Computed values

SrPdP (P-6m2), neutral H interstitial, 24-atom cell | HISS (remark: doubtful) | N(E) within ~0.4 eV of EF 0.230 states/eV per atom